DFT results

Ga<sub>2</sub>Mg<sub>4</sub>N(110) surface [I4<sub>1</sub>/amd], film thickness 7.5 Å
functional: mBEEF
remark: doubtful: it includes the strain energy of another functional's geometry
γ<sub>surf</sub>: 1.2 J/m²